{"compound": "PtCu2In", "space_group": "P4/mmm", "method": "GGA-PBEsol", "bulk modulus [GPa]": 165}
{"compound": "Ba2Mg2O2SeTe", "space_group": "#156", "method": "SOGGA", "mean electron mass [m_e]": 0.26}
{"compound": "Li5InO4", "space_group": "#12", "method": "r²SCAN", "lowest optical phonon at the zone centre (negative if imaginary) [cm⁻¹]": 134.6, "mean electronic relative permittivity": 3.236, "long-wavelength refractive index (mean over directions)": 1.799}
{"compound": "Cu4TiSe4", "space_group": "#121", "method": "GGA-PBEsol", "remark": "doubtful", "hole mass (harmonic mean over directions) [m_e]": 1.127}
{"compound": "ZrAu2Al", "space_group": "#71", "method": "GGA-PBEsol", "density of states within about 0.4 eV of the Fermi level [states/eV per atom]": 0.350}
{"compound": "InSnSb", "space_group": "#216", "system": "with the lattice vectors of InSnBi", "method": "HSE", "theoretical band gap [eV]": 0.00}
{"compound": "YZrZn6", "space_group": "#187", "method": "HSE", "remark": "doubtful: it includes the strain energy of another functional's geometry", "energy of formation [eV/atom]": -0.29}
{"compound": "ScAgSn", "space_group": "#216", "method": "r²SCAN", "density of states within about 0.2 eV of the Fermi level [states/eV per atom]": 0.116}